{"formula": "MgIn2GeO6", "sg": "R3, #146", "case": "neutral magnesium-on-indium antisite defect (Mg(In)) (site 1 of 2), relative to the pure elements, supercell of 40 atoms", "xc": "DFT-HSE06", "remark": "doubtful: it includes the strain energy of another functional's geometry", "formation energy [eV]": 0.50}
{"formula": "Ti2TaMo6", "sg": "C2/m, #12", "case": "neutral molybdenum vacancy (V(Mo)) (14-fold site), relative to the pure elements, supercell of 27 atoms", "xc": "DFT-HSE06", "remark": "doubtful: it includes the strain energy of another functional's geometry", "formation energy [eV]": 4.10}
{"formula": "YNi4As2", "sg": "P42/mnm, #136", "case": "neutral nickel-on-arsenic antisite defect (Ni(As)), relative to the pure elements, supercell of 28 atoms", "xc": "SevenNet-l3i5 (machine-learned potential)", "formation energy [eV]": 1.53}
{"formula": "KBe4As3", "sg": "P4/mmm, #123", "case": "neutral potassium vacancy (V(K)), relative to the pure elements, supercell of 32 atoms", "xc": "DFT-HSE06", "remark": "doubtful: it includes the strain energy of another functional's geometry", "formation energy [eV]": 2.18}
{"formula": "Sn5Si2Ge7", "sg": "R3m, #160", "case": "neutral tin vacancy (V(Sn)) (site 5 of 5), relative to the pure elements, supercell of 42 atoms", "xc": "DFT-r2SCAN", "remark": "doubtful: a label or description may not fit the structure that was computed", "formation energy [eV]": 0.36}
{"formula": "Fe13Co3", "sg": "P4/mmm, #123", "case": "neutral iron-on-cobalt antisite defect (Fe(Co)) (site 3 of 3), supercell size: 32 atoms, chemical potential limit: Fe-rich", "xc": "DFT-PBEsol", "formation energy [eV]": 0.03}
{"formula": "CsRbHgTe", "sg": "F-43m", "case": "neutral Cs-on-Rb antisite, 32-atom cell, from the pure elements", "xc": "SevenNet-l3i5 (machine-learned potential)", "formation energy [eV]": -0.03}
{"formula": "HfGe2SiO8", "sg": "C2/m, #12", "case": "neutral oxygen vacancy (V(O)) (next to 2 Ge and 1 Si), relative to the pure elements, supercell of 24 atoms", "xc": "MACE-MPA-0 (machine-learned potential)", "formation energy [eV]": 4.24}
{"formula": "PtAl4Si", "sg": "R-3m, #166", "case": "neutral platinum vacancy (V(Pt)), relative to the pure elements, supercell of 24 atoms", "xc": "DFT (LDA)", "remark": "doubtful: it includes the strain energy of another functional's geometry", "formation energy [eV]": 4.23}
{"formula": "Cd2HgSeTe2", "sg": "P3m1, #156", "case": "neutral mercury vacancy (V(Hg)) (site 1 of 2), relative to the pure elements, supercell of 36 atoms", "xc": "TM", "remark": "doubtful: it includes the strain energy of another functional's geometry", "formation energy [eV]": 1.53}
{"formula": "Ca9Bi3N2", "sg": "P-3m1, #164", "case": "neutral calcium vacancy (V(Ca)) (13-fold site), relative to the pure elements, supercell of 28 atoms", "xc": "DFT-r2SCAN", "formation energy [eV]": 0.37}
{"formula": "Sc4Ag2ZnAl", "sg": "R-3m, #166", "case": "neutral aluminum vacancy (V(Al)), relative to the pure elements, supercell of 32 atoms", "xc": "DFT (LDA)", "remark": "doubtful: it includes the strain energy of another functional's geometry", "formation energy [eV]": 2.08}
{"formula": "SmCoIn5", "sg": "P4/mmm, #123", "case": "neutral indium vacancy (V(In)) (12-fold site), relative to the pure elements, supercell of 28 atoms", "xc": "DFT-PBEsol", "remark": "not the ground state", "formation energy [eV]": 1.51}
{"formula": "Ti4SnTe8", "sg": "R-3m", "case": "neutral N interstitial, 26-atom cell, from the pure elements", "xc": "DFT-PBEsol", "remark": "doubtful", "formation energy [eV]": -0.50}
{"formula": "ZnGa2SnN4", "sg": "Pmm2, #25", "case": "neutral nitrogen vacancy (V(N)) (next to 2 Ga and 2 Zn), relative to the pure elements, supercell of 32 atoms", "xc": "DFT-HSE06", "remark": "doubtful: it includes the strain energy of another functional's geometry", "formation energy [eV]": 2.64}
{"formula": "Ga4Al3As7", "sg": "R3, #146", "case": "neutral aluminum-on-gallium antisite defect (Al(Ga)) (site 2 of 2), relative to the pure elements, supercell of 42 atoms", "xc": "DFT-PBEsol", "formation energy [eV]": -0.25}
{"formula": "Ba2SnBi2", "sg": "P4/mbm, #127", "case": "neutral interstitial hydrogen (H(i)), relative to the pure elements, supercell of 30 atoms", "xc": "DFT-r2SCAN", "remark": "doubtful", "formation energy [eV]": 0.34}
{"formula": "NbRu2Fe", "sg": "Fm-3m, #225", "case": "neutral niobium-on-ruthenium antisite defect (Nb(Ru)), relative to the pure elements, supercell of 32 atoms", "xc": "SCAN+rVV10", "remark": "doubtful: it includes the strain energy of another functional's geometry", "formation energy [eV]": 0.93}
{"formula": "Pd8Au", "sg": "I4/mmm", "case": "neutral Pd vacancy (next to 2 Au and 10 Pd), 27-atom cell, Au-rich", "xc": "DFT-PBEsol", "formation energy [eV]": 1.37}
{"formula": "MgAg2TiSe4", "sg": "I-4, #82", "case": "neutral silver-on-titanium antisite defect (Ag(Ti)), relative to the pure elements, supercell of 32 atoms", "xc": "MACE-MPA-0+D3(BJ) (machine-learned potential)", "formation energy [eV]": 4.03}
{"formula": "CrMn2InN", "sg": "Cmmm, #65", "case": "neutral manganese-on-nitrogen antisite defect (Mn(N)), relative to the pure elements, supercell of 30 atoms", "xc": "DFT-PBEsol", "remark": "doubtful", "formation energy [eV]": 5.62}
{"formula": "Ba4CaAl5Sn", "sg": "P-6m2, #187", "case": "neutral aluminum vacancy (V(Al)) (3-fold site), relative to the pure elements, supercell of 33 atoms", "xc": "BEEF-vdW", "remark": "doubtful: it includes the strain energy of another functional's geometry", "formation energy [eV]": 1.11}
{"formula": "SrIrRhO6", "sg": "P312", "case": "neutral Sr interstitial, 27-atom cell, from the pure elements", "xc": "SevenNet-0 (machine-learned potential)", "formation energy [eV]": -3.37}
{"formula": "MgC5P2H16O9Cl2", "sg": "P-1, #2", "case": "neutral oxygen vacancy (V(O)) (site 1 of 9), relative to the pure elements, supercell of 70 atoms", "xc": "HSE06+D3(BJ)", "remark": "doubtful: it includes the strain energy of another functional's geometry", "formation energy [eV]": 3.55}
{"formula": "ordered In0.6Ga0.4P0.8Sb0.2", "sg": "P1, #1", "case": "neutral gallium-on-antimony antisite defect (Ga(Sb)), relative to the pure elements, supercell of 40 atoms", "xc": "r2SCAN+rVV10", "formation energy [eV]": 1.61}
{"formula": "monoclinic tungsten diphosphide", "case": "neutral interstitial phosphorus (P(i)), supercell size: 36 atoms, chemical potential limit: W-rich", "xc": "DFT-PBEsol", "formation energy [eV]": 4.89}
{"formula": "InGa4AlSb6", "sg": "Cm", "case": "neutral Ga vacancy (site 2 of 2), 36-atom cell, from the pure elements", "xc": "MACE-MPA-0 (machine-learned potential)", "formation energy [eV]": 1.46}
{"formula": "ordered Cu3In0.5Ga0.5", "sg": "P-6m2, #187", "case": "neutral indium-on-copper antisite defect (In(Cu)) (site 2 of 2), relative to the pure elements, supercell of 24 atoms", "xc": "DFT-r2SCAN", "formation energy [eV]": 0.83}
{"formula": "Sr2Zn6Sn3", "sg": "P31m, #157", "case": "neutral strontium-on-tin antisite defect (Sr(Sn)), relative to the pure elements, supercell of 33 atoms", "xc": "optB88-vdW", "remark": "doubtful: it includes the strain energy of another functional's geometry", "formation energy [eV]": 1.11}
{"formula": "GdCo4B", "sg": "P6/mmm, #191", "case": "neutral cobalt vacancy (V(Co)) (6-fold site), relative to the pure elements, supercell of 36 atoms", "xc": "MACE-MPA-0 (machine-learned potential)", "formation energy [eV]": 0.79}
{"formula": "KCaAs", "sg": "P4/nmm, #129", "case": "neutral arsenic vacancy (V(As)), relative to the pure elements, supercell of 24 atoms", "xc": "PET-OMat-S (machine-learned potential)", "formation energy [eV]": 3.45}
{"formula": "KTiPSe5", "sg": "P-1, #2", "case": "neutral phosphorus-on-selenium antisite defect (P(Se)) (site 4 of 4), relative to the pure elements, supercell of 32 atoms", "xc": "DFT-PBEsol", "formation energy [eV]": 1.71}